{"compound": "La8Ge3Te4S", "space_group": "R-3m, #166", "method": "r2SCAN+rVV10", "formation energy [eV per atom]": -1.68}
{"compound": "V3TiO6", "space_group": "R3, #146", "method": "r²SCAN", "formation energy [eV per atom]": -2.83}